Calculated properties

compound & space group & case & functional & remark & result \\
\hline
MgSn(BO3)2 & R-3 & aluminum on the tin site (AlSn), at the defect's most favorable μ limit & r2SCAN with HSE06 band edges & further charges may be stable & formation energy with the Fermi level at midgap 0.62 eV \\
K3Rh2IrSe6 & C2/m & 193Ir Mössbauer spectrum & DFT (r2SCAN) & - & nuclear quadrupole splitting of Ir 1.16 mm/s; EFG tensor eigenvalue Vzz for Ir 7.55 ×10²¹ V/m²; η of the EFG at Ir 0.00 \\